Computed values

Task: estimate the PBEsol result for the (100) surface of Ta2CN (Imm2) (6.0 Å film).
Answer: D(E) averaged from about 0.2 eV below to about 0.2 eV above EF 0.639 states/eV per atom

Q: What does r2SCAN+SOC give for 1T-PtSe₂ (#164)?
A: The D(E) averaged from about 0.2 eV below to about 0.2 eV above EF is 0.183 states/eV per atom.

Q: What does PBEsol give for MgRuN2 (R3m) (remark: doubtful)?
A: The D(E) averaged from about 0.2 eV below to about 0.2 eV above EF is 0.566 states/eV per atom.

Q: What does PBE give for the NaBi (110) surface (#123) (9.7 Å film)?
A: The D(E) averaged from about 0.2 eV below to about 0.2 eV above EF is 0.436 states/eV per atom.

Q: What does r2SCAN give for a slab model of the (101̄0) surface of MnBi (about 11 Å thick, with As for the outermost Bi)?
A: The D(E) averaged from about 0.2 eV below to about 0.2 eV above EF is 0.394 states/eV per atom, the spin polarisation of the electronic states near the Fermi level is -2.64 % and the maximum spin magnetic moment on a single atom is 3.902 μB.

Task: estimate the PBEsol result for the Ta₂NbWMo₂ (010) surface (#35) (4.6 Å film).
Answer: D(E) averaged from about 0.2 eV below to about 0.2 eV above EF 1.258 states/eV per atom

Q: What does WC give for the TiHfCN (110) surface (#123) (6.7 Å film)?
A: The D(E) averaged from about 0.2 eV below to about 0.2 eV above EF is 0.314 states/eV per atom.

Q: What does PBE give for the B2 ScCd (110) surface (#221) (7.4 Å film)?
A: The D(E) averaged from about 0.2 eV below to about 0.2 eV above EF is 1.270 states/eV per atom.

Q: What does r2SCAN give for the Ru₂GeSi (110) surface (#123) (4.2 Å film)?
A: The D(E) averaged from about 0.2 eV below to about 0.2 eV above EF is 0.709 states/eV per atom.

Task: estimate the LDA result for the (11-20) surface of PtCuAl3 (P3m1) (4.2 Å film).
Answer: D(E) averaged from about 0.2 eV below to about 0.2 eV above EF 0.404 states/eV per atom

Task: estimate the WC result for the Mg₂AuCd (110) surface (#225) (4.7 Å film).
Answer: D(E) averaged from about 0.2 eV below to about 0.2 eV above EF 0.385 states/eV per atom

Q: What does r2SCAN+SOC give for the Mo₃Ag₂ (100) surface (#12) (13.6 Å film)?
A: The D(E) averaged from about 0.2 eV below to about 0.2 eV above EF is 0.642 states/eV per atom.

Task: estimate the PBEsol result for Nb₂C (#164).
Answer: D(E) averaged from about 0.2 eV below to about 0.2 eV above EF 0.482 states/eV per atom

Task: estimate the PBE result for the PtCuSn₂ (010) surface (#58) (14.1 Å film).
Answer: D(E) averaged from about 0.2 eV below to about 0.2 eV above EF 0.495 states/eV per atom

Q: What does r2SCAN+SOC give for the (100) surface of Pt4GeSi (C2/m) (13.3 Å film)?
A: The D(E) averaged from about 0.2 eV below to about 0.2 eV above EF is 0.259 states/eV per atom.

Task: estimate the PBEsol result for the WMoSi₄ (100) surface (#12) (7.8 Å film).
Answer: D(E) averaged from about 0.2 eV below to about 0.2 eV above EF 0.519 states/eV per atom

Q: What does r2SCAN give for a slab model of the (001) surface of Pb (about 7 Å thick, with Sb for the outermost Pb)?
A: The D(E) averaged from about 0.2 eV below to about 0.2 eV above EF is 0.631 states/eV per atom.

Q: What does PBEsol give for rock-salt ZrN (#225)?
A: The D(E) averaged from about 0.2 eV below to about 0.2 eV above EF is 0.334 states/eV per atom and the average Fermi velocity is 10.20 10⁵ m/s.

Q: What does PBEsol give for a slab model of the (001) surface of Cr (about 10 Å thick, with Ni for the outermost Cr) (remark: doubtful)?
A: The D(E) averaged from about 0.2 eV below to about 0.2 eV above EF is 1.228 states/eV per atom, the spin polarisation of the electronic states near the Fermi level is 17.57 % and the maximum spin magnetic moment on a single atom is 1.153 μB.

Task: estimate the PBE result for RhCoAl₂ (#123).
Answer: D(E) averaged from about 0.2 eV below to about 0.2 eV above EF 0.336 states/eV per atom, average Fermi velocity 3.739 10⁵ m/s, spin polarisation of the electronic states near the Fermi level 29.65 %, polycrystalline shear modulus in the Voigt-Reuss-Hill approximation 107.5 GPa, Young's modulus E in the Hill approximation 270.2 GPa and single-crystal elastic constant C11 297.2 GPa

Q: What does r2SCAN give for a slab model of the (100) surface of RhCo (about 8 Å thick ({0001} on the underlying hexagonal axes), with Al for the outermost Co)?
A: The D(E) averaged from about 0.2 eV below to about 0.2 eV above EF is 0.710 states/eV per atom, the spin polarisation of the electronic states near the Fermi level is -23.48 % and the maximum spin magnetic moment on a single atom is 2.100 μB.

Q: What does rVV10 give for 1T-CrTe₂?
A: The D(E) averaged from about 0.2 eV below to about 0.2 eV above EF is 0.529 states/eV per atom, the average Fermi velocity is 5.026 10⁵ m/s, the spin polarisation of the electronic states near the Fermi level is 45.37 % and the maximum spin magnetic moment on a single atom is 2.670 μB.

Task: estimate the PBEsol result for the MnFe₂Ni₃ (001) surface (#10) (12.2 Å film).
Answer: D(E) averaged from about 0.2 eV below to about 0.2 eV above EF 1.051 states/eV per atom, spin polarisation of the electronic states near the Fermi level -11.49 % and maximum spin magnetic moment on a single atom 2.822 μB

Q: What does LDA give for the (111) surface of Pd (Fm-3m) (17.9 Å film)?
A: The D(E) averaged from about 0.2 eV below to about 0.2 eV above EF is 2.176 states/eV per atom.